Simulation summary

With PBE0-D3(BJ)/SMD//B3LYP-D4 with 12 explicit outer waters, we obtain for the aqueous half-reaction [MoO2F4]²⁻ + H⁺ + e⁻ ⇌ [MoOF4(OH)]²⁻ (remark: the method's mean absolute error on like measurements is 0.19 V) an E° vs SHE of 0.26 V.
With r²SCAN+rVV10, we obtain for a 3-atom Pt cluster on CH3-terminated Si(111), with one CH3 per top-layer Si atom (lowest flat-lying form) (remark: may include a change of the surface itself; a lower flat form between the capping groups may have been missed) a shortest Pt-Pt internuclear distance in the cluster of 2.45 Å, a nearest-neighbour distance to surface H of 2.73 Å, a Σq_Bader over the cluster atoms of -0.05 e, a μ_spin(cluster), Hirshfeld of 0.3 μ_B and an adhesion energy relative to the free cluster frozen in its supported geometry (positive = bound) of 0.57 eV.
Calculations on O in an interstitial site at an edge ⟨a⟩ dislocation on the prismatic plane of Ti (titanium) (P63/mmc) (Burgers vector 1/3⟨11-20⟩, line along [0001], glide plane (1-100), one defect per 9.2 Å of line) with DFT (PBEsol) yield a dNN(O) at the dislocation core of 2.06 Å, a Löwdin charge on O at the dislocation core of -0.64 e, a distance of the lowest-energy site from the dislocation core centre of 6.8 Å and a Voronoi excess volume of its most favourable core site before segregation of 4.0 %.
Calculations on gaseous Mo(SiH3)I3 with PW6B95-D3(BJ)//ωB97X-D3(BJ) (remark: the singlet is spin-contaminated, so the true gap may be twice this) yield an energy of the singlet state with respect to the triplet state of 31.9 kJ/mol.
With DFT (r2SCAN), we obtain for an extra Sb atom in porous organosilicate glass (SiCOH) with two methyl groups to three Si (charge +2, Fermi level at mid-gap, mean over cells' lowest sites) (remark: not checked against measurements; the glass is a bond-switching model) a solution energy relative to bulk Sb of 5.81 eV and an incorporation energy relative to an isolated Sb atom of 3.27 eV.
With DFT (r2SCAN), we obtain for vacancy-assisted molybdenum migration in W2C (tungsten hemicarbide) (P-31m) (on W's site, paired with a vacancy of W) (remark: this method missed its lab check) an extrinsic diffusion activation energy (fixed vacancy concentration) of 2.72 eV.
Calculations on polar orthorhombic (Pca21) ZrO2 with Al on 6.25% of the cation sites and compensating vacancies on 1.56% of the O sites (clamped to the polar phase's (111) plane at -1% biaxial strain, in its own lowest orientation, one quasi-random Zr30Al2O63 cell) with DFT (PBEsol) (remark: not checked against measurements; the best-oriented polar phase is strongly distorted) yield a smallest pseudocubic lattice constant of 5.026 Å, an intermediate edge length of the pseudocubic cell of 5.037 Å and a longest pseudocubic lattice parameter of 5.226 Å.
Calculations on the reaction Ru(hfac)2* + O* → Ru(hfac)* + CF3C(O)2CHC(CF3)O* on Ru(0001) (hfac: hexafluoroacetylacetonate) with optB88-vdW//rev-vdW-DF2 (remark: the same calculation in rev-vdW-DF2 missed its lab check; close to its periodic image, so may depend on the cell's size; only an estimate, as no saddle converged) yield an Ea relative to separately adsorbed reactants of 3.12 eV.
Calculations on Al on Zr's site next to N on O's site in monoclinic ZrO2 (P21/c) (charge +2, on the O site with 3 Zr at 2.05 to 2.16 Å, atom: Al with 4 O at 1.82 to 1.91 Å and 1 N at 1.90 Å, part of the defect) with r²SCAN ΔSCF (remark: such values missed their lab check, which had only other elements) yield an Al 2p XPS chemical shift vs. Al on the Zr site (q = -1) of -0.02 eV, an Al 2p initial-state CLS vs. Al_Zr (q = -1) of 0.00 eV and a final-state screening term in ΔEB(Al 2p) relative to Al_Zr(q = -1) of -0.02 eV.
With PBEsol ΔSCF on r²SCAN+rVV10 geometries, we obtain for a Si atom (in C5H13O2Si; bonded to 2 O and C, and to 2 Mo of the surface) of reacted Si(nPr)(OMe)3 (split into C5H13O2Si (on Mo) and CH3O (on Mo)) on bare Mo(110) surface (coverage 0.65 per nm²) (remark: not checked against measurements; other products may be lower) a core-level Si 2p3/2 binding-energy shift (relative to Si bonded to 3 O and C in gaseous Si(nPr)(OMe)3, after adding the adsorbate-free surface's work function) of -1.44 eV.
With r²SCAN-D4//ωB97X-D3(BJ), we obtain for the gas-phase dissociative electron attachment e⁻ + InCl3(py) → InCl2(py) + Cl⁻ (py: pyridine) (remark: not checked against measurements) a thermodynamic energy threshold E_thr at 0 K of 0.38 eV.
With DFT (r2SCAN), we obtain for a Zn atom (neighbours O at 1.92, 1.96, 2.03 and 2.49 Å; nearest metal Ga at 2.82 Å; 1.78 Å from the defect) at an O vacancy (charge +1; the missing O was bonded to 1 In, 1 Ga and 2 Zn; nearest metals Ga at 1.6 Å, Zn at 1.8 Å, In at 2.6 Å, Zn at 2.8 Å and Ga at 3.4 Å) in amorphous In-Ga-Zn-O (In:Ga:Zn = 1:3:2) (remark: a learned potential made the glass; this form is never the stable one in HSE06) a local s spin magnetization inside the PAW sphere of 0.018 electrons, a p-electron spin moment of the atom within its PAW sphere of 0.022 electrons and a d-projected spin population within the atomic PAW sphere of 0.010 electrons.
With transition-state theory on optB88-vdW//r²SCAN+rVV10, we obtain for the reaction O-H* + TiCl4 → O-TiCl3* + HCl on amorphous Al2O3 with 7.2×10¹⁴ OH/cm² (1.11 nm² cell, gas at 10 Pa) (remark: r2SCAN+rVV10 missed its lab check on sticking probabilities; one patch of a glass that a learned potential made; other bonds change too; the slab has a lower form; with estimated vibrations) a base-10 logarithm of the per-site net rate in s⁻¹ at 150 °C, assuming no competing reactions of 4.2, a base-10 logarithm of the per-site net rate in s⁻¹ at 250 °C, assuming no competing reactions of 4.2, a base-10 logarithm of the per-site net rate in s⁻¹ at 350 °C, assuming no competing reactions of 4.1 and a base-10 logarithm of the per-site net rate in s⁻¹ at 450 °C, assuming no competing reactions of 3.9.
With DFT (r2SCAN), we obtain for boron-site nickel in TiB2 (titanium diboride) (P6/mmm) (rich limits set by the pure elements or spontaneous vacancies, ignoring other compounds) (remark: not checked against measurements; may not be converged with the cell's size) a Ni impurity formation energy in the Ti-rich limit, referenced to bulk Ni of 1.26 eV and a Ni impurity formation energy in the B-rich limit, referenced to bulk Ni of 2.95 eV.
Calculations on AlCl3 adsorbed on the clean IrO2(110) surface (coverage 0.83 per nm², intact) with r²SCAN+rVV10 (remark: partly dissociated, with a bond stretched by over 18%; the thin slab distorts) yield a deformation energy of the substrate of 0.85 eV, a ΔE_def of the adsorbate of 3.09 eV, an interaction energy between the deformed adsorbate and the deformed surface of -8.21 eV, a nonlocal correlation contribution to the adsorption energy (dispersion) of -0.54 eV, a ΔE_ZPE on adsorption of 0.04 eV and a highest harmonic wavenumber of the adsorbate of 613 cm^-1.
With ωB97X-D3(BJ), we obtain for the transition state of the gas-phase oxidative addition Ir(EtCp) + H2O → IrH(EtCp)(OH) (singlet path) an imaginary frequency ν‡ (absolute value) of 1119 cm^-1 and a Hirshfeld charge of the first reactant fragment of 0.01 e.
Calculations on a surface Rh atom (bonded to 9 Rh, and to Cl and Al of the adsorbate; 0.1 Å above the adsorbate-free surface's top heavy atom) beside the adsorbed product of the step AlCl3 → AlCl2* + Cl* on bare Rh(111) surface (coverage 1.01 per nm²) with r²SCAN on r²SCAN+rVV10 geometries (remark: the product may have lower forms) yield a ground-state Bader charge of Rh of 0.06 e and a net Bader charge of the core-ionized rhodium atom, core-hole charge included of -0.06 e.
With DFT-LDA, we obtain for AlN (wurtzite), Sc content 25% of cation sites ((0001) film at +1% biaxial strain, one quasi-random Al36Sc12N48 cell) (remark: not checked against measurements) a static dielectric constant perpendicular to c at fixed strain of 9.52 and a static relative permittivity εr along c at constant strain of 13.38.
With DD-RSH-CAM, we obtain for Sc on Ce's site in ceria (CeO2) (Fm-3m) (remark: a further charge may be stable; this method missed its lab check) a most positive thermodynamically stable charge state of 2 e and a lowest stable charge state of -1 e.
With rev-vdW-DF2//r²SCAN+rVV10, we obtain for the reaction SiH4(g) → SiH3* + H* (dissociative adsorption) at two bonded surface atoms (bare Ge and bare Ge) on otherwise H-passivated Si(110) surface (1.25 nm² cell) (remark: r2SCAN+rVV10 missed its lab check on barriers) an activation barrier from the adsorbed state of 0.81 eV, a transition-state energy relative to the separated reactants of 0.52 eV, a reverse activation energy of 1.92 eV and a max(Ej − Ei) over all states i and later states j of the reaction path of 0.81 eV.
Calculations on an O atom (bonded to 2 In and 2 Ga; 3.98 Å from the defect) at interstitial H (charge -1; as H on metal; nearest metals Ga at 1.6 Å, In at 2.1 Å, In at 2.7 Å, Zn at 3.3 Å and In at 3.4 Å) in InGaZnO4 in the amorphous phase with LAK on r²SCAN geometries (remark: such values missed their lab check; a learned potential made the glass; usually not the lowest form at this charge) yield a ¹⁷O quadrupole coupling C_Q (eQV_zz/h) of 2.29 MHz.
Calculations on nitrogen-site hydrogen in Al7BN8 (Cm) (an ordered alloy, on the 2a site with 1 B + 3 Al neighbours at a mean 1.83 Å) with DD-RSH-CAM (remark: a charge may not be stable; the carriers may be the host's own) yield a ZPL energy for hole capture by the -1 charge state of 5.20 eV, a Franck–Condon shift for hole capture at charge -1 of 0.81 eV, a mean phonon energy ħω for hole capture at q = -1 of 86 meV, a HR factor S, lower limit (h⁺ capture, charge state -1) of 9.3, a classical activation barrier to radiationless hole capture at a centre of charge -1 of 5.98 eV and a luminescence peak if a centre of charge -1 captures a hole radiatively of 4.39 eV.
With transition-state theory on optB88-vdW//r²SCAN+rVV10, we obtain for (dimethylamino)trimethylsilane adsorbed on amorphous WO3 with 4.1 OH per nm² (a model of tungsten's native oxide) (1.46 nm² cell, gas at 10 Pa) (remark: not checked against measurements; one patch of a glass that a learned potential made) a log10(θ) at adsorption-desorption equilibrium for the intact molecule, 250 °C, reactions ignored of -7.0.
Calculations on CaAuBi (F-43m) (r2SCAN structure) with DFT (PBEsol) (remark: without dispersion, so weakly bound layers or chains may lie too far apart) yield a ballistic conductance per unit area across the (001) plane of 0.118 ×10¹⁵ S/m², a ballistic conductance per unit area across the (110) plane of 0.114 ×10¹⁵ S/m² and a ballistic conductance per unit area across the (111) plane of 0.110 ×10¹⁵ S/m².
With B2GP-PLYP-D3(BJ)//ωB97X-D3(BJ), we obtain for cleavage of the GeF2–Cl bond in gas-phase GeF2Cl (remark: not checked against measurements) a 0 K bond dissociation energy of 1.60 eV.
With ωB97M(2)//PBE0-D3(BJ), we obtain for the gas-phase reaction SiMe3(NEt2) → SiMe2(NEt2) + Me a bond dissociation enthalpy (BDE) at 298 K of 384.7 kJ/mol.
With HSE06 ΔSCF on r²SCAN geometries, we obtain for the vacancy–aluminum complex (Va_{O}–Al_{Hf}) in monoclinic hafnium(IV) oxide (P21/c) (charge +1, on the O site with 3 Hf at 2.04 to 2.14 Å, atom: O with 1 Al at 1.91 Å and 2 Hf at 2.04 to 2.07 Å, 1.9 Å from the defect) (remark: such values missed their lab check) an O 1s binding energy shift with respect to the corresponding site in the pristine bulk of 0.34 eV and an O 1s binding energy minus its site-averaged value in the defect-free lattice of 0.08 eV.
Calculations on the gas-phase reaction WF6(NH2Me) → WF6 + MeNH2 with a collision-limit estimate on CCSD(T)//PBE0-D3(BJ) (remark: not checked against measurements; at the collision or kT/h limit) yield a log₁₀ of the upper-bound high-pressure-limit rate coefficient in s⁻¹ at 400 °C of 13.1.
Calculations on a C atom (bonded to 3 H and C; one of 2 alike) of intact adsorbed acetylacetone (enol) on clean (110)-oriented InP surface (coverage 0.68 per nm²) with PBEsol ΔSCF on r²SCAN+rVV10 geometries (remark: not checked against measurements) yield an EB(C 1s) − EB(C 1s of C bonded to 3 H and C in gaseous Hacac, 1.50 Å from its heavy neighbor) of -0.53 eV.
Calculations on wurtzite GaN with La on 4.17% of the cation sites (stress-free, one quasi-random Ga46La2N48 cell) with r²SCAN+rVV10 yield a V per cation of 23.28 Å³, a c/a axial ratio of 1.626 and a mean u parameter of 0.3772.
Calculations on gaseous Ti(OMe)4(OH2) (name: aquatetramethoxotitanium) with ωB97M-V//ωB97X-D3(BJ) yield an oxygen 2p content of the orbital vacated by vertical electron removal of 80 %, a hydrogen 1s content of the orbital vacated by vertical electron removal of 13 %, a carbon 2p content of the orbital vacated by vertical electron removal of 5 % and a root-mean-square radius of the orbital emptied on vertical ionisation of 2.4 Å.
Calculations on an O atom (bonded to 1 In and 2 Zn; 1.61 Å from the defect) at an O vacancy holding two H (charge +2; as one H on metal and a hydroxyl; the missing O was bonded to 2 In and 1 Ga; nearest metals Ga at 1.7 Å, In at 2.1 Å, Zn at 3.2 Å, In at 3.3 Å and Zn at 3.4 Å) in amorphous In-Ga-Zn-O (In:Ga:Zn = 5:1:6) with DFT (r2SCAN) (remark: such values missed their lab check; a learned potential made the glass) yield a ¹⁷O quadrupole coupling C_Q (eQV_zz/h) of 3.21 MHz and an EFG tensor asymmetry of 0.69.